Computed values

- zinc solute at the Σ5 (310)[001] coincidence-site-lattice symmetric tilt boundary in bcc molybdenum, area per solute atom of 0.78 nm²: DFT (PBEsol) (remark: the same calculation in r2SCAN missed its lab check) energy change on moving the solute from a substitutional site in bulk Mo to the most stable segregation site -0.30 eV